Formula, Space group, Case, Method, Remark, Highest phonon wavenumber at q = 0 (without LO–TO splitting) [1/cm]
GaTiSi, "Cmcm, no. 63", (001) plane strained biaxially by -1.2%, r2SCAN meta-GGA, without LO-TO splitting, 404